DFT results

An O atom (bonded to 2 In, 1 Ga and 1 Zn; 2.74 Å from the defect) at an O vacancy (charge 0; the missing O was bonded to 2 In and 1 Ga; nearest metals In at 1.0 Å, In at 2.2 Å, Ga at 2.9 Å, Ga at 3.4 Å and Zn at 3.7 Å) in amorphous InGaZnO4 cooled from the melt at 270 K/ps was studied in r2SCAN (remark: such values missed their lab check; a learned potential made the glass; the structure isn't a minimum in HSE06), where its ¹⁷O NMR quadrupolar coupling parameter C_Q equals 2.97 MHz and its quadrupolar asymmetry parameter η_Q equals 0.35.